First-principles data

| Crystal | Case | Functional | Remark | Result |
|---|---|---|---|---|
| H₂ dissociation (H₂* → 2 H*) on Ru(0001) with 1.3 preadsorbed Cp ligands per nm² | cell cross-section 1.59 nm^2 | harmonic transition-state theory on rev-vdW-DF2 | this method missed its lab check on clean surfaces' barriers | common logarithm of the rate constant of the back reaction in s⁻¹ per site, at 300 °C and unit coverages 7.1; decadic logarithm of the reactive sticking coefficient at 300 °C in the absence of blocking by the layer 0.0 |
| reaction RhCp(CO)2* → Rh(cyclo[CCHCHCHCH])(CO)2* + H* on Rh(211) | - | harmonic transition-state theory on r2SCAN+rVV10//rev-vdW-DF2 | the same calculation in rev-vdW-DF2 missed its lab check on barriers; the barrier may be too low, as DFT didn't follow the whole path; it probably has a faster way to split; the slab's lower magnetic state isn't used | common logarithm of the rate constant of the back reaction in s⁻¹ per site, at 300 °C and unit coverages 8.4; log10 of the fraction of gas-phase collisions with the surface that lead to reaction at 300 °C 0.0 |
| the reaction Si2H6* → SiH3SiH2* + H* on Mo(110) precovered with 1.7 (CH3)3CN per nm² | 1.75 nm² cell | harmonic transition-state theory on rev-vdW-DF2 | this method missed its lab check on clean surfaces' barriers; the saddle is mainly another motion than the bond's breaking | common logarithm of the rate constant of the back reaction in s⁻¹ per site, at 300 °C and unit coverages -13.9; decadic logarithm of the reactive sticking coefficient at 300 °C in the absence of blocking by the layer -1.7 |
| elementary step Co(CH₃CH(CH₃)NCHCHNC(CH₃)CH₃)* ⟶ Co* + CH₃CH(CH₃)NCHCHNC(CH₃)CH₃* on Al/Co-terminated CoAl(110) | - | harmonic transition-state theory on r2SCAN+rVV10//rev-vdW-DF2 | the same calculation in rev-vdW-DF2 missed its lab check on barriers; the energy of spin polarization is rev-vdW-DF2's; the program warned about an electronic state; the saddle has no imaginary mode on a rigid slab; may be too high, as its change with spin is borrowed; the slab's lower magnetic state isn't used | common logarithm of the rate constant of the back reaction in s⁻¹ per site, at 300 °C and unit coverages 2.2 |